| Compound | System | Theory | Remark | Result |
|---|---|---|---|---|
| reaction Ni(cyclo[C(CHCH3)CHCHCHCH])(EtCp)* → Ni(EtCp)* + cyclo[C(CHCH3)CHCHCHCH]* on Al-terminated Ni2Al3(10-11) | - | rev-vdW-DF2 | this method missed its lab check | energy barrier for the surface reaction from the adsorbed initial state 0.31 eV |
| the reaction MoO2Br2* → MoOBr2* + O* on Si-terminated Mo3Si(110) precovered with 14.8 H per nm² | 1.35 nm² cell | RPBE//rev-vdW-DF2 | the layer rearranges into a higher form than its reference, and a lower one may exist; the barrier may be too high, as the path starts above the reactants' lowest state | energy barrier for the surface reaction from the adsorbed initial state 1.07 eV |
| dissociation of adsorbed Al(C2H5)3 into adsorbed Al(C2H5)2 and C2H5 on mixed Al/Rh-terminated RhAl(110) precovered with 15.8 aluminum atoms per nm² | surface cell area 1.01 nm² | r2SCAN+rVV10//rev-vdW-DF2 | the same calculation in rev-vdW-DF2 missed its lab check on clean surfaces' barriers; the surface itself rearranges | energy barrier for the surface reaction from the adsorbed initial state 0.05 eV; transition-state energy relative to the gas-phase reactant -1.34 eV; transition-state destabilization relative to the clean surface, both energies referenced to the gas (positive = less stable) 0.50 eV |
| reaction Ru(dmpd)2* → Ru(CH3C(CH)CHC(CH2)CH3)(dmpd)* + H* on Ru(10-15) precovered with 5.9 O per nm² | 1.69 nm² cell, dmpd: 2,4-dimethylpentadienyl | RPBE//rev-vdW-DF2 | the layer rearranges into a higher form than its reference, and a lower one may exist; the search may have missed a lower arrangement of the layer; the reactant is unbound in this method, so this means little | energy barrier for the surface reaction from the adsorbed initial state 0.56 eV |
| the reaction SiH3N(CH3)2* → SiH2N(CH3)2* + H* on Ni-terminated δ-Ni2Si(100) (axes b < a < c) precovered with 3.8 N(CH3)2 per nm² | 1.05 nm² cell | RPBE//rev-vdW-DF2 | the surface itself rearranges; the layer rearranges into a higher form than its reference, and a lower one may exist; the reactant is unbound in this method, so this means little | energy barrier for the surface reaction from the adsorbed initial state 0.07 eV |
| reaction Ir(CH2CHCHCH2)(Cp)* → Ir(CH2CHCCH2)(Cp)* + H* on Ir(111) precovered with 5.6 NH per nm² | surface cell area 1.61 nm² | RPBE//rev-vdW-DF2 | the layer rearranges into a lower form than its reference; the layer has a lower arrangement that the search missed; counts from the reactant's rearranged layer; the top may be too high, as its layer is in a higher form than the reactant's; the search may have missed a lower arrangement of the layer; the reactant is unbound in this method, so this means little | energy barrier for the surface reaction from the adsorbed initial state 1.65 eV |
| reaction Ru(Me-amd)2(CO)2* → Ru(Me-amd)2(CO)* + CO* on Al-terminated RuAl(100) precovered with 14.9 Al per nm² | 1.61 nm² cell, Me-amd: N,N'-dimethylacetamidinate | RPBE//rev-vdW-DF2 | the surface itself rearranges; the saddle has no imaginary mode on a rigid slab; the layer is metastable; an earlier saddle may be higher; the reactant is unbound in this method, so this means little | energy barrier for the surface reaction from the adsorbed initial state 1.98 eV |
| the reaction MoH2Cp2* → MoHCp2* + H* on Si-terminated tetragonal MoSi2(112) precovered with 7.3 H per nm² | 1.65 nm² cell | r2SCAN+rVV10//rev-vdW-DF2 | the same calculation in rev-vdW-DF2 missed its lab check on clean surfaces' barriers; the surface itself rearranges | energy barrier for the surface reaction from the adsorbed initial state 0.71 eV |
| bond scission of adsorbed CH3CHCHC that gives CH2CHCHC* and H* on rhodium (100) | - | RPBE//rev-vdW-DF2 | - | energy barrier for the surface reaction from the adsorbed initial state 0.84 eV |
| reaction Cu(hfac)(cod)* → Cu(cyclo[CCH2CH2CHCHCH2CH2CH])(hfac)* + H* on Al/Cu-terminated θ-CuAl2(101) | cod: 1,5-cyclooctadiene, hfac: hexafluoroacetylacetonate | r2SCAN+rVV10//rev-vdW-DF2 | the same calculation in rev-vdW-DF2 missed its lab check; the surface itself rearranges; it probably has a faster way to split | energy barrier for the surface reaction from the adsorbed initial state 1.61 eV; transition-state energy relative to the gas-phase reactant -1.23 eV |
| the reaction Ti(CH3)Cl3* → TiCl3* + CH3* on Al-terminated γ-TiAl(110) precovered with 6.6 C2H5 per nm² | 1.37 nm² cell | r2SCAN+rVV10//rev-vdW-DF2 | the same calculation in rev-vdW-DF2 missed its lab check on clean surfaces' barriers; the surface itself rearranges; an adsorbed state may be short-lived; the barrier may be far too high, as the path may not begin at the reactant's lowest pose; the energy of spin polarization is rev-vdW-DF2's; the layer rearranges into a higher form than its reference, and a lower one may exist; may include a further rebuilding of the surface; the slab's lower magnetic state isn't used | energy barrier for the surface reaction from the adsorbed initial state 2.91 eV |
| reaction AlH3(N(CH3)3)* → AlH3* + N(CH3)3* on Al/Ni-terminated NiAl(110) precovered with 3.0 Me-amd per nm² | 1.64 nm² cell, Me-amd: N,N'-dimethylacetamidinate | r2SCAN+rVV10//rev-vdW-DF2 | the same calculation in rev-vdW-DF2 missed its lab check on clean surfaces' barriers; getting through the layer probably has a higher barrier | energy barrier for the surface reaction from the adsorbed initial state 0.17 eV; transition-state energy relative to the gas-phase reactant -0.26 eV |
| CH3OH(ads) → CH3O(ads) + H(ads) on Mo(321) at a CH2CHCH2 precoverage of 2.7 nm⁻² | surface cell area 1.11 nm² | RPBE//rev-vdW-DF2 | the reactant is unbound in this method, so this means little | energy barrier for the surface reaction from the adsorbed initial state 0.13 eV |
| reaction Ti(CH3)(NH2)Cp2* → Ti(CH3)Cp2* + NH2* on N/Ti-terminated TiN(100) | - | RPBE//rev-vdW-DF2 | the barrier may be too low, as DFT didn't follow the whole path; the top lies below the separated reactants or products | energy barrier for the surface reaction from the adsorbed initial state 0.83 eV |
| TaI5(ads) → TaI4(ads) + I(ads) on Al-terminated Al3Ta(110), CH3CH(CH2)CH3-precovered at 3.6 nm⁻² | surface cell area 1.4 nm² | rev-vdW-DF2 | this method missed its lab check on clean surfaces' barriers; the layer rearranges into a higher form than its reference, and a lower one may exist | energy barrier for the surface reaction from the adsorbed initial state 0.06 eV |
| the reaction SiH2I2* → SiH2I* + I* on Ni/Si-terminated NiSi(111) precovered with 8.6 CO per nm² | 1.16 nm² cell | optB88-vdW//rev-vdW-DF2 | the same calculation in rev-vdW-DF2 missed its lab check on clean surfaces' barriers; the surface itself rearranges; it may split as it lands; the layer rearranges into a higher form than its reference, and a lower one may exist | energy barrier for the surface reaction from the adsorbed initial state 2.09 eV |